| Crystal | Symmetry | System | Method | Remark | Result |
|---|---|---|---|---|---|
| lithium–iridium neutral-atom pair in isolation | - | lowest electronic state found, spin-unrestricted | scalar-relativistic r2SCAN | - | expectation value of S² (0.4 Å apart) 0.00; expectation value of S² (0.45 Å apart) 0.00; expectation value of S² (0.5 Å apart) 0.00; expectation value of S² (0.6 Å apart) 0.00; expectation value of S² (0.7 Å apart) 0.00; expectation value of S² (0.8 Å apart) 0.00 |
| clean (100)-oriented TiN surface | - | reaction Mo(PhEt)2 → C16H19Mo* + H* (by C-H scission, on the surface's metal atoms; Mo(PhEt)2 = bis(ethylbenzene)molybdenum) at a full inhibitor layer of trimethoxy(propyl)silane (bound by Si(nPr)(OMe)3 → SiC5H13O2* + CH3O*; 1.7 per nm²), 1.78 nm² cell, gas at 10 Pa | transition-state theory on rev-vdW-DF2//r2SCAN+rVV10 | not checked against measurements; an unconfirmed saddle; with estimated vibrations | log10 of the rate constant of the reaction from the adsorbed state in s⁻¹ (250 °C) -6.7 |
| 4H-SiC(0001), with one H on each top Si atom | - | surface C atom (bonded to 4 Si, and to Ru of the adsorbate; 0.6 Å below the adsorbate-free surface's top heavy atom) beside reacted RuO4 (split into ORu (on C and Si) and 3 × OH (with H from the slab, on Si)), coverage 1.02 per nm² | PBEsol ΔSCF on r2SCAN+rVV10 geometries | its lab check passed, but had no case like this; other products may be lower | core-level C 1s binding energy (from the vacuum level of the adsorbate-free surface, calibrated to one measured line) 288.45 eV; core-level C 1s binding-energy shift (relative to the substrate's own line) 0.29 eV |
| I/NiAl(110) with 1.1 I atoms nm⁻² adsorbed on the originally clean surface | - | 0.92 nm² cell | r2SCAN+rVV10 | from a provisional projection | mean ICOHP of the intact back bonds to Al before the modification (surface Ni bonded to 1 I of the added atoms) -1.56 eV; mean ICOHP of the intact back bonds to Al after the modification (surface Ni bonded to 1 I of the added atoms) -1.43 eV |
| dissociation of adsorbed CHNH into HCN* and H* on Al-terminated θ-CuAl2(001) | - | - | RPBE//rev-vdW-DF2 | not checked against measurements; the surface itself rearranges | reaction energy (each species adsorbed separately) 0.63 eV |
| monoclinic hafnium oxide | P21/c | aluminum at the hafnium position, net spin 1 μB at charge 0 and 0 μB at charge -1 | DFT-HSE06 | the same atoms are lower as another defect | transition level above valence band (0/-1) 0.86 eV; transition level below conduction band (0/-1) 4.86 eV |
| elementary step HfNCl3* → HfNCl2* + Cl* at the Hf/N-terminated (100) surface of HfN | - | - | harmonic transition-state theory on r2SCAN+rVV10//rev-vdW-DF2 | the same calculation in rev-vdW-DF2 missed its lab check on barriers; the program warned about an electronic state | log10 of the forward rate constant in s⁻¹ (200 °C) 5.4; log10 of the forward rate constant in s⁻¹ (300 °C) 6.7; log10 of the forward rate constant in s⁻¹ (400 °C) 7.6; log10 of the backward rate constant in s⁻¹ (300 °C, per site at unit coverages) 9.7 |
| reaction Rh(Me-amd)(CO)2* → Rh(CH3NC(CH3)NCH2)(CO)2* + H* on Rh(111) | - | Me-amd: N,N'-dimethylacetamidinate | optB88-vdW//rev-vdW-DF2 | the same calculation in rev-vdW-DF2 missed its lab check | activation barrier from the adsorbed reactant 0.71 eV; energy of the transition state relative to the gas-phase reactant -2.80 eV |
| Al1 Sc1 | Pm-3m | scandium vacancy | RPBE + dilute-defect thermodynamics | the same calculation in r2SCAN missed its lab check on diffusion in compounds | effective (Arrhenius) formation energy at 300 °C (stoichiometric crystal) 0.63 eV; effective (Arrhenius) formation energy at 300 °C (0.2 at.% excess Al) 0.11 eV; effective (Arrhenius) formation energy at 300 °C (0.2 at.% excess Sc) 0.98 eV |
| amorphous mixed oxide of indium, gallium and zinc in the atomic proportions 3:2:1 | - | In atom (bonded to 6 O; 2.44 Å from the defect) at an O vacancy (charge +2; the missing O was bonded to 2 In and 1 Ga; nearest metals In at 2.0 Å, In at 2.4 Å, Ga at 2.6 Å, Ga at 3.0 Å and Ga at 3.4 Å) | DFT-r2SCAN | not checked against measurements; a learned potential made the glass; without the cell's charged background, about 0.2 eV higher per unit of positive charge; with the core hole its sign may differ | initial-state In 1s binding-energy shift (relative to its element's mean in the defect-free film) 0.03 eV; initial-state In 1s binding-energy shift (relative to the same atom without the defect) 0.03 eV |
| gas-phase dissociative electron attachment e⁻ + SiH(OMe) → Si(OMe)⁻ + H | - | - | PBE0-D3(BJ)//ωB97X-D3(BJ) | not checked against measurements | thermochemical threshold energy at 0 K 2.45 eV |
| low-density amorphous InGaZnO4 (4.75 g/cm³) | - | O atom (bonded to 1 In, 1 Ga and 1 Zn; to 2 In and 1 Ga without the defect; 3.34 Å from the defect) at an O vacancy (charge 0; the missing O was bonded to 3 In and 1 Ga; nearest metals In at 1.6 Å, In at 2.2 Å, In at 2.5 Å, Ga at 2.6 Å and Zn at 3.4 Å) | HSE06 on r2SCAN geometries | such values missed their lab check; a learned potential made the glass | quadrupole coupling C_Q of ¹⁷O 4.64 MHz |
| amorphous-phase Ga2O3 | - | Ga atom (neighbours O at 1.83 and 1.91 Å; H at 1.56 Å; nearest metal Ga at 2.70 Å; 1.12 Å from the defect) at an O vacancy holding one H (charge 0; as H on metal; the missing O was bonded to 3 Ga; nearest metals Ga at 1.1 Å, Ga at 1.8 Å, Ga at 3.0 Å, Ga at 3.5 Å and Ga at 3.7 Å) | HSE06 on r2SCAN geometries | not checked against measurements; a learned potential made the glass; this method's Ga and In couplings were 30 to 70% too small in two measured radicals; the isotropic part lacks core polarization; this form is never the stable one in HSE06 | isotropic ⁶⁹Ga hyperfine coupling 56.0 MHz; principal ⁶⁹Ga hyperfine value (smallest in size) -20.0 MHz; principal ⁶⁹Ga hyperfine value (middle in size) -24.0 MHz; principal ⁶⁹Ga hyperfine value (largest in size) 213 MHz |
| amorphous In-Ga oxide (In:Ga = 2:1) | - | metal with a share of the trapped electrons at interstitial H (charge -1; with two electrons trapped on metals) | LAK ΔSCF on r2SCAN geometries | not checked against measurements; a learned potential made the glass; without the cell's charged background, about 0.2 eV higher per unit of positive charge; some sites may ionize in a larger cell; some sites aren't minima in HSE06; some sites include a lasting rearrangement of the glass; most sites are probably less stable than at charge +1 | core-level In 3d binding-energy shift (relative to its element's mean in the defect-free film, mean over 11 sites where that is In) -0.46 eV; core-level In 3d binding-energy shift (relative to its element's mean in the defect-free film, lowest of 11 sites where that is In) -1.04 eV; core-level In 3d binding-energy shift (relative to its element's mean in the defect-free film, highest of 11 sites where that is In) -0.15 eV |
| reaction MoCp(CO)2* → Mo(CO)2* + (Cp)* on Mo(110) | - | - | optB88-vdW//rev-vdW-DF2 | the same calculation in rev-vdW-DF2 missed its lab check; a much lower path may exist; DFT didn't follow the whole path | activation barrier from the adsorbed reactant 1.77 eV |
| Ce-substituted polar orthorhombic ZrO2 (6.25% of cation sites) with plane-by-plane dopant filling of adjacent cation planes normal to the Pca2_1 c axis | - | stress-free, Zr30Ce2O64 cell, lowest unconstrained path found for polarization reversal in 32 formula units | r2SCAN+rVV10 | - | volume per cation site (at the transition state) 34.39 Å³; calculated band gap (at the transition state) 2.5 eV |
| amorphous Al2O3 with 7.2 OH per nm² | - | reaction O-[C3H9Si]* + MoO2Br2 → O-MoO2Br* + [C3H9Si]Br at a full inhibitor layer of (dimethylamino)trimethylsilane (bound by SiMe3(NMe2) + H* → SiC3H9* + C2H7N; 2.7 per nm²), less one molecule per cell,, 1.11 nm² cell | rev-vdW-DF2//r2SCAN+rVV10 | not checked against measurements; one patch of a glass that a learned potential made; the slab has a lower form | transition-state energy (relative to the separated reactants) 0.33 eV; activation barrier (from the adsorbed state) 1.55 eV; reaction energy (from the separated reactants to the adsorbed products) -0.71 eV; reaction energy (from the separated reactants to the separated products) -0.25 eV |
| GaN(10-10) surface with every topmost Ga capped by one NH2 and every topmost N by one H | - | Mo atom (in ClMoO2; bonded to 2 O and Cl, and to 2 N of the surface) of the adsorbed product of the step N-H* + MoO2Cl2 → N-MoO2Cl* + HCl, coverage 1.01 per nm² | r2SCAN+rVV10 | the product may have lower forms | shortest bond length Mo-O 1.69 Å; longest bond length Mo-O 1.73 Å; bond length Mo-Cl 2.39 Å; shortest bond length Mo-N (to the surface) 1.93 Å; longest bond length Mo-N (to the surface) 2.30 Å; height above the adsorbate-free surface's top heavy atom 1.2 Å |
| RuAl(110) (clean surface) | - | surface Al atom (bonded to 6 Ru and 2 Al, and to F of the adsorbate; 0.1 Å above the adsorbate-free surface's top heavy atom; one of 2 alike) beside reacted XeF2 (split into Xe (on Ru), F (on Al) and F (on Al and Ru)), coverage 1.00 per nm² | RPBE ΔSCF on r2SCAN+rVV10 geometries | its lab check passed, but had no case like this; other products may be lower | core-level Al 2p3/2 binding-energy shift (relative to the substrate's own line) 0.63 eV |
| layered hexagonal (held flat) ZnO with Be on 50% of the cation sites | - | stress-free, one quasi-random Zn24Be24O48 cell | r2SCAN+rVV10 | not checked against measurements | lattice constant a 3.022 Å; lattice constant c 4.788 Å |
| dissociation of Al(CH3CH(CH2)CH3)I* into AlI* and CH3CH(CH2)CH3* on Al-terminated γ-TiAl(110) | - | - | harmonic transition-state theory on rev-vdW-DF2 | this method missed its lab check on barriers | log10 of the forward rate constant in s⁻¹ (200 °C) 7.8; log10 of the forward rate constant in s⁻¹ (300 °C) 8.6; log10 of the forward rate constant in s⁻¹ (400 °C) 9.2; log10 of the backward rate constant in s⁻¹ (300 °C, per site at unit coverages) 11.5 |
| third transition state in the aqueous cleavage of the Si-O bond of SiF3-OSiH3 (a cluster model of SiO2) by two HF | - | 3 further explicit waters, etchant at 1 mol/L, its parts already together, associative path; at this point: Si-O breaks and H transfer | ωB97M-V/SMD//B3LYP-D4 | - | Si-O Wiberg bond order (bond to the leaving group) 0.12; intrinsic atomic orbital charge on the central Si 2.06 e; intrinsic atomic orbital charge on the leaving O -0.84 e |
| gas-phase dissociative electron attachment e⁻ + GeH2(iPr) → GeH(iPr)⁻ + H | - | - | r2SCAN-D4//ωB97X-D3(BJ) | not checked against measurements | thermochemical threshold energy at 0 K 1.46 eV |
| amorphous In-Zn oxide (In:Zn = 1:3) | - | random atom, defect-free | r2SCAN ΔSCF | not checked against measurements; a learned potential made the glass | core-level In 3d binding-energy shift (relative to its element's mean in the defect-free film, mean over 8 sites) 0.01 eV; core-level In 3d binding-energy shift (relative to its element's mean in the defect-free film, lowest of 8 sites) -0.27 eV; core-level In 3d binding-energy shift (relative to its element's mean in the defect-free film, highest of 8 sites) 0.26 eV; scatter (1σ) of the core-level In 3d binding-energy shift (over 8 sites) 0.17 eV; core-level In 3d binding-energy shift (relative to its element's mean in the defect-free film, mean over the 3 sites where it's bonded to 5 O) -0.04 eV; core-level In 3d binding-energy shift (relative to its element's mean in the defect-free film, mean over the 5 sites where it's bonded to 6 O) 0.05 eV |